NaFrH2 (P4/nmm, tetragonal)
functional: HSE06 hybrid DFT
computed largest eigenvalue gap in the neighborhood of the Fermi level: 3.475 eV
computed gap between the highest occupied and lowest unoccupied levels: 3.475 eV